| Formula | Space group | System | Method | Workfunction [eV] |
|---|---|---|---|---|
| YCo4Si2 | P42/mnm | (301) surface | r2SCAN meta-GGA | 3.92 |